Calculated properties

With LAK, we obtain for Ge2Si9C in P3m1 (remark: doubtful: it includes the strain energy of another functional's geometry) a formation energy of 0.20 eV atom⁻¹.
Calculations on ZrTiSi$_{4}$ in Amm2, #38 with SCAN (remark: doubtful: it includes the strain energy of another functional's geometry) yield a formation energy of -0.57 eV atom⁻¹.
Calculations on PbZnTe2 in P3m1 with PBE+D3 yield a formation energy of -0.28 eV atom⁻¹.
Calculations on ZrSe$_{2}$ in P2$_{1}$/c, #14 with MACE-MPA-0 (machine-learned potential) yield a formation energy of -1.21 eV atom⁻¹.
Calculations on LiAgO in P-42m with DFT-LDA (remark: doubtful: it includes the strain energy of another functional's geometry) yield a formation energy of -1.01 eV atom⁻¹.
Calculations on Ga$_{2}$AlP$_{3}$ in Cmc2$_{1}$, #36 (Cmc21 order with 56% unlike pairs) with r2SCAN meta-GGA (remark: doubtful: it includes the strain energy of another functional's geometry) yield a formation energy of -0.58 eV atom⁻¹.
Calculations on InCuO in C2/c, #15 with r2SCAN meta-GGA (remark: doubtful: it includes the strain energy of another functional's geometry) yield a formation energy of -0.54 eV atom⁻¹.
Calculations on HfTiSe$_{4}$ in R$\bar{3}$m, #166 with DFT (PBEsol) yield a formation energy of -0.90 eV atom⁻¹.
With DFT (PBEsol), we obtain for an ultrathin sheet of PbO (remark: doubtful: it includes the strain energy of another functional's geometry) a formation energy of -1.08 eV atom⁻¹.
Calculations on Nb$_{4}$C$_{3}$Si in P6$_{3}$/mmc, #194 with DFT (PBEsol) yield a formation energy of -0.66 eV atom⁻¹.
With DFT (PBEsol), we obtain for ZrTa$_{8}$AlC$_{6}$ in P$\bar{6}$m2, #187 a formation energy of -0.60 eV atom⁻¹.
Calculations on Hf$_{3}$CN$_{2}$ in C2/m, #12 with WC (remark: doubtful: it includes the strain energy of another functional's geometry) yield a formation energy of -1.68 eV atom⁻¹.